With r²SCAN, we obtain for Mn2BiSb2O7 (space group Cmc21) a largest spin moment on one atom of 4.230 μB.